Calculated properties

Compound & Method & Result \\
\hline
ScSe(100) (Fm-3m) on VIr$_{3}$(100) (Pm-3m) & r2SCAN+rVV10 & interfacial work of separation 3.25 J/m²; shortest interfacial contact distance 2.43 Å; contact potential difference (CPD) -2.16 eV \\
TaN(100) (Fm-3m) on KMgF$_{3}$(100) (Pm-3m) & r2SCAN+rVV10 & shortest interfacial contact distance 2.11 Å; dipole potential step across the interface 1.36 eV \\